Calculated properties

rev-vdW-DF2 run on Al(CH₃)₃Cl(ads) on IrAl(110) with Al/Ir termination finished: adsorbate net charge from Bader charge analysis = -0.31 e, work function change upon adsorption at one adsorbate per 1.02 nm² = -0.15 eV, largest harmonic frequency of the adsorbed species = 2998 cm⁻¹
r²SCAN + Kubo-Greenwood on PBEsol geometries run on W (space group Im3̄m, no. 229), randomly distributed substitutional Al on W sites, c = 12.0/100 per lattice site, no phonons, direction-averaged (remark: not checked against measurements; spin-orbit coupling, which is left out, would probably raise it) finished: residual resistivity ρ0 = 122 μΩ cm, residual resistivity per unit defect concentration = 10 μΩ cm per % of sites